{"compound": "LaNiCoSn₂", "space_group": "No. 129", "method": "PET-OMat-S (machine-learned potential)", "volume [Å³/atom]": 20.5}
{"compound": "NbV5", "space_group": "P-3m1", "system": "-2% uniaxial strain along [0001]", "method": "LDA+SOC", "density of states within about 0.2 eV of the Fermi level [states/eV per atom]": 1.632}
{"compound": "KCN", "space_group": "No. 9", "system": "at 0.5 GPa", "method": "DFT (PBEsol)", "theoretical band gap [eV]": 5.14}
{"compound": "IrSbSe", "space_group": "No. 14", "method": "TM", "hole mass (harmonic mean over directions) [m_e]": 0.332}